{"compound": "RhCo3", "space_group": "Pm-3m, no. 221", "method": "r2SCAN", "remark": "doubtful; without LO-TO splitting", "highest optical phonon frequency at Γ [cm^-1]": 249}
{"compound": "Ca2MgCu4", "space_group": "I4/mcm", "method": "PBEsol", "remark": "without LO-TO splitting", "highest optical phonon frequency at Γ [cm^-1]": 260}
{"compound": "Pb2SSe", "space_group": "Fmmm, no. 69", "method": "PET-MAD-S 1.6 (machine-learned potential)", "remark": "without LO-TO splitting", "highest optical phonon frequency at Γ [cm^-1]": 190}
{"compound": "SrGeN2", "space_group": "P21/c, no. 14", "method": "PBEsol", "remark": "without LO-TO splitting", "highest optical phonon frequency at Γ [cm^-1]": 828}
{"compound": "InSbSe", "space_group": "Pm", "method": "rVV10", "remark": "without LO-TO splitting", "highest optical phonon frequency at Γ [cm^-1]": 197}
{"compound": "Co7Cu", "space_group": "Imm2, no. 44", "method": "MACE-MPA-0 (machine-learned potential)", "remark": "without LO-TO splitting", "highest optical phonon frequency at Γ [cm^-1]": 266}
{"compound": "NiSn2", "space_group": "Pnma, no. 62", "method": "PET-OMat-S (machine-learned potential)", "remark": "without LO-TO splitting", "highest optical phonon frequency at Γ [cm^-1]": 216}
{"compound": "La3Bi7", "space_group": "Cmmm, no. 65", "method": "PBEsol", "remark": "without LO-TO splitting", "highest optical phonon frequency at Γ [cm^-1]": 114}
{"compound": "Pt3AuZn2", "space_group": "P4/mmm, no. 123", "method": "PET-MAD-S 1.6 (machine-learned potential)", "remark": "without LO-TO splitting", "highest optical phonon frequency at Γ [cm^-1]": 223}
{"compound": "Na2AgAuTe2", "space_group": "P-6m2", "method": "MACE-MPA-0 (machine-learned potential)", "remark": "without LO-TO splitting", "highest optical phonon frequency at Γ [cm^-1]": 149}
{"compound": "PtPd3Cu3", "space_group": "R-3, no. 148", "method": "SevenNet-l3i5 (machine-learned potential)", "remark": "without LO-TO splitting", "highest optical phonon frequency at Γ [cm^-1]": 230}
{"compound": "HfTiTe4", "space_group": "Imma", "method": "PBEsol", "remark": "without LO-TO splitting", "highest optical phonon frequency at Γ [cm^-1]": 234}
{"compound": "MnPt6Zn5", "space_group": "Cmmm, no. 65", "method": "MACE-MPA-0 (machine-learned potential)", "remark": "not the ground state; without LO-TO splitting", "highest optical phonon frequency at Γ [cm^-1]": 220}
{"compound": "Ta5Mo4Co", "space_group": "P4/mmm, no. 123", "method": "PBEsol", "remark": "without LO-TO splitting", "highest optical phonon frequency at Γ [cm^-1]": 246}
{"compound": "Ti2V3C4", "space_group": "C2/m, no. 12", "method": "PET-OMAD-S (machine-learned potential)", "remark": "without LO-TO splitting", "highest optical phonon frequency at Γ [cm^-1]": 736}
{"compound": "Au7Zn2Ga2", "space_group": "Imm2", "method": "MACE-MPA-0 (machine-learned potential)", "remark": "without LO-TO splitting", "highest optical phonon frequency at Γ [cm^-1]": 166}
{"compound": "Mn2Fe2PdNi3", "space_group": "P4/mmm", "method": "PET-OMat-S (machine-learned potential)", "remark": "without LO-TO splitting", "highest optical phonon frequency at Γ [cm^-1]": 255}
{"compound": "Ca6SeTe5", "space_group": "C2/m, no. 12", "method": "MACE-MPA-0 (machine-learned potential)", "remark": "without LO-TO splitting", "highest optical phonon frequency at Γ [cm^-1]": 209}
{"compound": "AgAuAl2O4", "space_group": "P-6m2", "method": "SevenNet-l3i5 (machine-learned potential)", "remark": "without LO-TO splitting", "highest optical phonon frequency at Γ [cm^-1]": 668}
{"compound": "WPt3Cu2", "space_group": "P4/mmm", "method": "PBEsol", "remark": "without LO-TO splitting", "highest optical phonon frequency at Γ [cm^-1]": 234}
{"compound": "Co5Pd3", "space_group": "R3m, no. 160", "method": "MACE-MPA-0 (machine-learned potential)", "remark": "without LO-TO splitting", "highest optical phonon frequency at Γ [cm^-1]": 232}
{"compound": "RuIrCu", "space_group": "P4/nmm", "method": "PBEsol", "remark": "without LO-TO splitting", "highest optical phonon frequency at Γ [cm^-1]": 250}
{"compound": "LiBeAs", "space_group": "P63mc, no. 186", "method": "MACE-MPA-0 (machine-learned potential)", "remark": "without LO-TO splitting", "highest optical phonon frequency at Γ [cm^-1]": 464}
{"compound": "CaNi4Si6", "space_group": "I-42m, no. 121", "method": "PBEsol", "remark": "without LO-TO splitting", "highest optical phonon frequency at Γ [cm^-1]": 457}
{"compound": "MgYPt4Al2", "space_group": "R-3m, no. 166", "method": "PBEsol", "remark": "without LO-TO splitting", "highest optical phonon frequency at Γ [cm^-1]": 385}
{"compound": "Ti2TaNbC4", "space_group": "P4mm, no. 99", "method": "MACE-MPA-0 (machine-learned potential)", "remark": "without LO-TO splitting", "highest optical phonon frequency at Γ [cm^-1]": 645}
{"compound": "CdHg4S2Se3", "space_group": "I-4m2", "method": "PBEsol", "remark": "without LO-TO splitting", "highest optical phonon frequency at Γ [cm^-1]": 258}
{"compound": "InAl2AsSb2", "space_group": "Imm2, no. 44", "method": "PBEsol", "remark": "without LO-TO splitting", "highest optical phonon frequency at Γ [cm^-1]": 344}
{"compound": "ZrTiAs2", "space_group": "P-3m1, no. 164", "method": "r2SCAN", "remark": "without LO-TO splitting", "highest optical phonon frequency at Γ [cm^-1]": 285}
{"compound": "AuCu4", "space_group": "I4/mmm, no. 139", "method": "PET-OMat-S (machine-learned potential)", "remark": "without LO-TO splitting", "highest optical phonon frequency at Γ [cm^-1]": 230}
{"compound": "Ba2Ag3Se2S2", "space_group": "I4/mmm", "method": "PBEsol", "remark": "without LO-TO splitting", "highest optical phonon frequency at Γ [cm^-1]": 379}
{"compound": "IrAg2Zn8", "space_group": "Immm, no. 71", "method": "PET-MAD-S 1.6 (machine-learned potential)", "remark": "without LO-TO splitting", "highest optical phonon frequency at Γ [cm^-1]": 221}